Hf2MoAg (space group No. 225) / SCAN / formation energy from the elements -0.09 eV/atom
CoNiF2Br2 (space group No. 6) / HISS / magnetic moment per atom 0.83 μB per atom
3R-MoSe2, +0.75% uniaxial strain along [11-20] / GFN1-xTB (tight binding) / lowest optical phonon frequency at Γ (imaginary shown as negative) 129.7 cm⁻¹
YPtSb (space group No. 216) / r2SCAN meta-GGA / formation energy from the elements -1.38 eV/atom
BaRu2AsP (space group No. 107) / r2SCAN meta-GGA / ρλ product along [001] 37.14 10⁻¹⁶ Ω m²
Cu3CdZn2O6 (space group No. 156) / SevenNet-l3i5 (machine-learned potential) (remark: without LO-TO splitting) / top zone-centre optical mode 528 cm⁻¹
SrGdO4 (space group Cm) / DFT (PBEsol) / average volume per atom 14.7 Å³ per atom
Mg3N2 (space group No. 194), +2% biaxial strain in the (0001) plane / DFT (PBEsol) (remark: doubtful) / κL along the c axis at 300 K 10.92 W/(m K)